Calculated properties

transition-state theory on r²SCAN+rVV10 run on otherwise H-passivated Si(001)-2×1 surface, reaction SbH3(g) → SbH2* + H* (dissociative adsorption) at the two atoms of one dimer (bare Si and bare Si), 2.36 nm² slab cell (remark: this method missed its lab check on barriers) finished: log10 of the rate constant of crossing the barrier in s⁻¹ (from the adsorbed state, 1000 °C) = 11.5
r²SCAN+rVV10//rev-vdW-DF2 run on CH₂CHCH₂ adsorbed on the Mo (111) facet (remark: the same calculation in rev-vdW-DF2 missed its lab check) finished: formation energy (against CH4(g) and H2(g)) = 1.73 eV
r²SCAN run on F_i in a-Ga-Zn-O (Ga:Zn = 2:1), q = -1, fluoride, d(F–Ga) = 1.83 Å, d(F–Zn) = 2.28 Å (remark: a learned potential made the glass) finished: highest harmonic wavenumber of the defect's atoms, with the host held = 484 cm-1, Bader charge of that F = -0.78 e
PBEsol in Quantum ESPRESSO on r²SCAN+rVV10 geometries run on a shorted capacitor of polar (Pca21) ZrO2 (001) between Co-ended CoSi2(001) electrodes, 8 cation planes thick, fluorite-type CoSi2 strained to fit the film, abrupt single-domain model, polarization counted from cubic fluorite (remark: not checked against measurements) finished: out-of-plane electric field in the film (negative if it opposes the polarization) = 5.8 MV/cm
transition-state theory on r²SCAN+rVV10 run on clean TiN(100) surface, reaction [CH3O]* + Ru(tmm)(CO)3 → [CH3O]Ru(tmm)(CO)2* + CO (Ru(tmm)(CO)3 = tricarbonyl(trimethylenemethane)ruthenium) at a full inhibitor layer of trimethoxy(propyl)silane (bound by Si(nPr)(OMe)3 → SiC5H13O2* + CH3O*; 1.7 per nm²), cell footprint 1.78 nm², gas pressure set to 10 Pa (remark: not checked against measurements; from a constrained structure, not a true saddle; its electronic state is in doubt; the constraint may raise the top; with estimated vibrations) finished: Arrhenius activation energy of the reaction from the adsorbed state (250 °C) = 2.20 eV, log10 of the prefactor of the reaction from the adsorbed state in s⁻¹ (250 °C) = 13.2, log10 of the rate constant of the reaction from the adsorbed state in s⁻¹ (250 °C) = -8.1
RPBE ΔSCF on r²SCAN+rVV10 geometries run on gaseous 1-ethylcyclopentadiene (EtCpH), C atom (bonded to 3 C), molecule in isolation finished: core-level C 1s binding energy (from the vacuum level, calibrated to one measured line) = 289.85 eV, core-level C 1s binding-energy shift (relative to C bonded to 4 H in gaseous CH4) = -0.99 eV
r²SCAN on r²SCAN+rVV10 geometries run on amorphous Si₄₄N₆₂H₂₆ (a model of SiN:H at 20 at.% H concentration), reaction Si-N + H2 → Si-H + H-N of one molecule with one Si-N bond, for cleavage of one 1.75 Å bond selected for a low transition-state energy, where the attacked Si has 4 N neighbors and the departing N has 3 Si neighbors, with angles of 116° and 133° to the bond at that N (remark: not checked against measurements; the glass is a bond-switching model) finished: energy of the molecule beside the bond before it reacts (relative to the free gas and the empty glass) = 0.17 eV
ωB97M-V//ωB97X-D3(BJ) run on the gas-phase dissociative ionization e⁻ + CClBr3 → CBr3 + Cl⁺ + 2 e⁻ finished: thermochemical threshold energy at 0 K = 15.93 eV
r²SCAN+rVV10 run on α-cristobalite SiO2(101) with 4.9 single silanols per nm², Hf atom (in Cl3H2HfO3Zr; bonded to 2 O and 3 Cl) of the adsorbed product of the step Zr-O-H* + HfCl4 → Zr-O-HfCl3* + HCl (earlier: ZrCl4 binds at O-H and loses Cl as HCl, then H2O replaces the grafted group's Cl with OH, releasing HCl (three times)), coverage 0.61 per nm² (remark: the product may have lower forms) finished: shortest bond length Hf-O = 1.95 Å, longest bond length Hf-O = 2.17 Å, shortest bond length Hf-Cl = 2.32 Å, longest bond length Hf-Cl = 2.41 Å, height above the adsorbate-free surface's top heavy atom = 2.6 Å
a collision-limit estimate on CCSD(T)//PBE0-D3(BJ) run on gas-phase reaction TiH(NMe2)3 → Ti(NMe2)3 + H (remark: not checked against measurements) finished: log10 of an upper bound on the high-pressure rate constant in s⁻¹ (200 °C) = -16.3, log10 of an upper bound on the high-pressure rate constant in s⁻¹ (300 °C) = -10.5, log10 of an upper bound on the high-pressure rate constant in s⁻¹ (400 °C) = -6.5
r²SCAN+rVV10 run on tetragonal P42/nmc HfO₂ with Ba substituting 3.12% of the cation sites and charge-compensating vacancies on 1.56% of the O sites, ε_xx = ε_yy = +1% referred to the polar phase's (001) plane, this phase's own lowest-energy orientation, one SQS realization, Hf₃₁BaO₆₃ (remark: this method missed its lab check; the tetragonal cell is distorted, and is tetragonal only on average) finished: energy relative to the polar Pca21 film = 79.6 meV per formula unit
r²SCAN+rVV10//rev-vdW-DF2 run on reaction Ru(PhEt)(chd)* → Ru(PhEt)* + chd* on Ru(10-15), PhEt: ethylbenzene, chd: 1,3-cyclohexadiene (remark: the same calculation in rev-vdW-DF2 missed its lab check; a bond is so stretched that an adsorbate may be little more than its pieces) finished: activation barrier from the adsorbed reactant = 0.51 eV